| Crystal | Case | Theory | Remark | Result |
|---|---|---|---|---|
| otherwise H-covered Si(110) | reaction BCl3(g) → BCl2* + Cl* (dissociative adsorption) at two top atoms that face each other across a trough (bare Si and bare Si), 1.25 nm² cell | ωB97M-V//r²SCAN+rVV10 | not checked against measurements | reaction energy (from the separated reactants to the product) -2.75 eV |
| Si(NH2)3-NH2 + H3PO4 reaction in water (Si–N bond breaking, silicon nitride cluster model) | explicit solvation by 2 further H2O, 1 mol dm⁻³ etchant, by an associative mechanism | ωB97M-V/SMD//B3LYP-D4 | this method missed its lab check; the change with temperature is unreliable; ωB97M-V's Si-N barriers are far below those from measured etch rates | Gibbs energy barrier at 80 °C (largest rise from the reactants or any minimum reached first) 43.3 kJ/mol; log10 of the Eyring rate per bond in s⁻¹ (80 °C, 1 mol/L of etchant) 6.5; Gibbs energy barrier at 160 °C (largest rise from the reactants or any minimum reached first) 41.2 kJ/mol; log10 of the Eyring rate per bond in s⁻¹ (160 °C, 1 mol/L of etchant) 8.0 |